Computed values

the reaction cyclo[CCHCHCHCH]* + O* → cyclo[CCCHCHCH]* + OH* on Mo(110) was studied in rev-vdW-DF2 (remark: not checked against measurements), where its ΔEr (each adsorbed species calculated separately) equals 0.57 eV.
AlN in the flat-layer P6_3/mmc-type hexagonal structure (planarity imposed), with Mg on 16.7% and V on 8.33% of cation sites (no applied stress, one SQS realization with cell contents Al36Mg8V4N48) was studied in HSE06 on r²SCAN+rVV10 geometries (remark: not checked against measurements), where its valence-band maximum relative to that of the wurtzite phase, aligned at the anions equals 0.59 eV and its E_CBM − E_CBM(wurtzite), aligned at the anions equals -0.50 eV.
Within r²SCAN + Boltzmann transport with a constant mean free path, tetragonal rubidium copper sulfide (RbCu4S3) [P4/mmm] (DFT-r2SCAN optimised crystal structure) (remark: this method missed its lab check; so anisotropic that a polycrystal's value can lie far from the mean) is found to have an effective carrier density derived from the magnitude of the averaged Hall coefficient at 295 K of 0.639 ×10²² cm⁻³ and a Hall mobility μH at 295 K per nanometer of mean free path of 3.26 cm² V⁻¹ s⁻¹.
The band of the antisymmetric Si-Cl stretch of Cl bonded to Si (2 modes per cell) at the reacting site after the step O-H* + Si(nPr)Cl3 → O-SiCl3* + C3H8 on hydroxylated α-cristobalite SiO2(101) (single silanols, 4.9 OH/nm²) (lateral cell size 1.6 nm²) was studied in DFT (PBEsol) (remark: the product may have lower forms), where its average interatomic distance in the bonds that stretch equals 2.031 Å.